1. GaIrCa4 (space group C2/c): r2SCAN n(Ir 5d) per atom summed over filled states 8.8, centre of gravity of the occupied Ir 5d states with respect to the Fermi energy -2.13 eV, n(Ga 4s) per atom summed over filled states 1.7, centre of gravity of the occupied Ga 4s states with respect to the Fermi energy -5.79 eV, n(Ga 4p) per atom summed over filled states 3.5, centre of gravity of the occupied Ga 4p states with respect to the Fermi energy -1.08 eV
2. Sr2CaBiO6 (space group R-3): r2SCAN n(Bi 6s) per atom summed over filled states 0.9, centre of gravity of the occupied Bi 6s states with respect to the Fermi energy -7.87 eV, n(Bi 6p) per atom summed over filled states 1.1, centre of gravity of the occupied Bi 6p states with respect to the Fermi energy -3.31 eV, n(O 2p) per atom summed over filled states 5.1, centre of gravity of the occupied O 2p states with respect to the Fermi energy -1.28 eV
3. ZnRh3Sr2Sb4 (space group P-4m2): r2SCAN n(Sb 5p) per atom summed over filled states 3.8, centre of gravity of the occupied Sb 5p states with respect to the Fermi energy -3.51 eV
4. Al4GaAg3Ba2 (space group P-4m2): r2SCAN n(Ba 5p) per atom summed over filled states 6.0, centre of gravity of the occupied Ba 5p states with respect to the Fermi energy -13.36 eV, n(Ag 4d) per atom summed over filled states 9.8, centre of gravity of the occupied Ag 4d states with respect to the Fermi energy -5.30 eV, n(Ga 4s) per atom summed over filled states 1.2, centre of gravity of the occupied Ga 4s states with respect to the Fermi energy -6.32 eV
5. CrLaBa2O6 (space group C2/m): r²SCAN+U n(Cr 3d) per atom summed over filled states 3.8, band center ε_3d − E_VBM of occupied Cr states -3.72 eV, n(O 2p) per atom summed over filled states 4.9, band center ε_2p − E_VBM of occupied O states -2.17 eV
6. Sc3Ni2Ge4 (space group C2/m): r2SCAN n(Ge 4p) per atom summed over filled states 3.1, centre of gravity of the occupied Ge 4p states with respect to the Fermi energy -3.39 eV
7. YCo2 (space group P6/mmm): r2SCAN n(Y 4d) per atom summed over filled states 2.2, centre of gravity of the occupied Y 4d states with respect to the Fermi energy -2.31 eV, n(Co 3d) per atom summed over filled states 7.8, centre of gravity of the occupied Co 3d states with respect to the Fermi energy -2.39 eV
8. GaAuMg4 (space group P4/mmm): r2SCAN n(Au 5d) per atom summed over filled states 9.8, centre of gravity of the occupied Au 5d states with respect to the Fermi energy -5.08 eV, n(Ga 4s) per atom summed over filled states 1.7, centre of gravity of the occupied Ga 4s states with respect to the Fermi energy -6.29 eV, n(Ga 4p) per atom summed over filled states 3.8, centre of gravity of the occupied Ga 4p states with respect to the Fermi energy -1.85 eV
9. InCeNa2Se4 (space group P2/m): r²SCAN+rVV10 n(Se 4p) per atom summed over filled states 4.8, centre of gravity of the occupied Se 4p states with respect to the Fermi energy -2.82 eV
10. CsAuSnS3 (space group C2/m): r²SCAN+rVV10 n(Cs 5p) per atom summed over filled states 6.0, band center ε_5p − E_VBM of occupied Cs states -7.84 eV, n(Au 5d) per atom summed over filled states 9.5, band center ε_5d − E_VBM of occupied Au states -2.87 eV, n(Sn 5s) per atom summed over filled states 1.2, band center ε_5s − E_VBM of occupied Sn states -8.21 eV
11. Ir3NiGe4 (space group Pm): r2SCAN n(Ge 4p) per atom summed over filled states 2.7, centre of gravity of the occupied Ge 4p states with respect to the Fermi energy -4.10 eV
12. Au4La2GeSi3 (space group P-4m2): r2SCAN n(La 5d) per atom summed over filled states 2.2, centre of gravity of the occupied La 5d states with respect to the Fermi energy -2.85 eV, n(La 4f) per atom summed over filled states 0.2, centre of gravity of the occupied La 4f states with respect to the Fermi energy -2.03 eV, n(Au 5d) per atom summed over filled states 9.5, centre of gravity of the occupied Au 5d states with respect to the Fermi energy -5.65 eV
13. Zn2GaCr3Se8 (space group R-3m): r2SCAN n(Zn 3d) per atom summed over filled states 10, band center ε_3d − E_VBM of occupied Zn states -6.87 eV, n(Ga 4s) per atom summed over filled states 1.0, band center ε_4s − E_VBM of occupied Ga states -6.98 eV, n(Ga 4p) per atom summed over filled states 1.8, n(Cr 3d) per atom summed over filled states 4.7
14. CeNa2Sb2S6 (space group C2/m): r²SCAN+rVV10 n(S 3p) per atom summed over filled states 4.7, band center ε_3p − E_VBM of occupied S states -2.44 eV
15. ScTe (space group P63/mmc): r2SCAN n(Sc 3d) per atom summed over filled states 2.0, centre of gravity of the occupied Sc 3d states with respect to the Fermi energy -2.70 eV, n(Te 5s) per atom summed over filled states 1.7, centre of gravity of the occupied Te 5s states with respect to the Fermi energy -12.88 eV, n(Te 5p) per atom summed over filled states 4.7, centre of gravity of the occupied Te 5p states with respect to the Fermi energy -4.56 eV
16. Bi2AuPd5 (space group Pmma): r2SCAN n(Pd 4d) per atom summed over filled states 9.4, centre of gravity of the occupied Pd 4d states with respect to the Fermi energy -2.59 eV, n(Au 5d) per atom summed over filled states 9.7, centre of gravity of the occupied Au 5d states with respect to the Fermi energy -4.37 eV, n(Bi 6s) per atom summed over filled states 1.8, centre of gravity of the occupied Bi 6s states with respect to the Fermi energy -11.05 eV
17. Ga3InAu4Ca2 (space group P-4m2): r2SCAN n(Au 5d) per atom summed over filled states 9.6, centre of gravity of the occupied Au 5d states with respect to the Fermi energy -5.13 eV, n(In 5s) per atom summed over filled states 1.3, centre of gravity of the occupied In 5s states with respect to the Fermi energy -5.83 eV, n(In 5p) per atom summed over filled states 2.4, centre of gravity of the occupied In 5p states with respect to the Fermi energy -3.35 eV
18. Rb5ErHfMo6O24 (space group R-3c): r2SCAN n(Rb 4p) per atom summed over filled states 6.0, band center ε_4p − E_VBM of occupied Rb states -8.04 eV, n(Er 5d) per atom summed over filled states 1.1, band center ε_5d − E_VBM of occupied Er states -2.57 eV, n(Hf 5d) per atom summed over filled states 1.7, band center ε_5d − E_VBM of occupied Hf states -3.14 eV
19. Sn2CaK2S4 (space group C2/m): r²SCAN+rVV10 n(K 3p) per atom summed over filled states 6.0, band center ε_3p − E_VBM of occupied K states -14.43 eV, n(Sn 5s) per atom summed over filled states 1.6, band center ε_5s − E_VBM of occupied Sn states -6.28 eV, n(Sn 5p) per atom summed over filled states 2.0, n(S 3p) per atom summed over filled states 5.0
20. Al2ZnBr8 (space group C2/m): r²SCAN+rVV10 n(Zn 3d) per atom summed over filled states 10, band center ε_3d − E_VBM of occupied Zn states -5.78 eV, n(Al 3p) per atom summed over filled states 1.6, n(Br 4p) per atom summed over filled states 5.4, band center ε_4p − E_VBM of occupied Br states -1.57 eV
21. ErPaN2Se (space group I4mm): r2SCAN n(Er 5d) per atom summed over filled states 1.6, band center ε_5d − E_VBM of occupied Er states -2.64 eV, n(Pa 6d) per atom summed over filled states 2.2, band center ε_6d − E_VBM of occupied Pa states -3.45 eV, n(Pa 5f) per atom summed over filled states 1.6, band center ε_5f − E_VBM of occupied Pa states -1.65 eV
22. SrBaSi2 (space group Amm2): r2SCAN n(Ba 5p) per atom summed over filled states 6.0, centre of gravity of the occupied Ba 5p states with respect to the Fermi energy -13.96 eV, n(Si 3p) per atom summed over filled states 3.6, centre of gravity of the occupied Si 3p states with respect to the Fermi energy -2.42 eV
23. BaHgMnCl4 (space group P21/m): r²SCAN+U+rVV10 n(Ba 5p) per atom summed over filled states 6.0, band center ε_5p − E_VBM of occupied Ba states -11.86 eV, n(Hg 5d) per atom summed over filled states 10, band center ε_5d − E_VBM of occupied Hg states -4.54 eV, n(Mn 3d) per atom summed over filled states 5.2, band center ε_3d − E_VBM of occupied Mn states -3.18 eV
24. YK2SbSe4 (space group P2/m): r²SCAN+rVV10 n(Se 4p) per atom summed over filled states 4.8, band center ε_4p − E_VBM of occupied Se states -1.99 eV